When the (112̄0) surface plane of rhombohedral Y₄RuCu₂Zn (R3̄m) (12.2 Å thin film) is calculated with r2SCAN meta-GGA, the density of states within about 0.2 eV of the Fermi energy is 0.676 states/eV per atom.
We ran r²SCAN+rVV10 on a neutral H interstitial in TaCo6Al (P-6m2) (24-atom cell, from the pure elements) (remark: doubtful: it includes the strain energy of another functional's geometry) and found that its E_f is -0.24 eV.
We ran PET-MAD-S 1.6+D3(BJ) (machine-learned potential) on a 2D sheet of monoclinic Hf₃Ti₂S₁₀ (C2/m) (1L) and found that its cleavage energy E_cl is 0.39 J m-2.
When Ge substituting for Cr in L12 CrPt3 (Pm-3m) (1 in 8) is calculated with HSE06 hybrid DFT (remark: doubtful: the cells may be in different spin or electronic states, so their differences needn't come from the stated change), the density of states within about 0.4 eV of the Fermi energy is 0.766 states/eV per atom, the spin polarisation of the electronic states near the Fermi level is 32.41 % and the total magnetization of the cell is 23.63 μB.
When the (110) surface of CsK4H5 (C2/m) (11.5 Å film) is calculated with r²SCAN+SOC, the ionisation energy is 3.46 eV.
When As substituting for O (6-fold site) in tetragonal SrTiO3 (I4/mcm) (1 in 24) is calculated with MS0 (remark: doubtful: it includes the strain energy of another functional's geometry), the substitution energy E_sub is 9.10 eV.
When the (1 1 0) surface plane of orthorhombic MgY₃Pd₂CuAl₂ (Amm2) (7.5 Å thin film) is calculated with DFT-LDA, the density of states within about 0.2 eV of the Fermi energy is 0.679 states/eV per atom.
When tetragonal Bi₈O₈Te₃S (P4/mmm) is calculated with HSE06 hybrid DFT, the calculated VBM–CBM gap is 0.24 eV.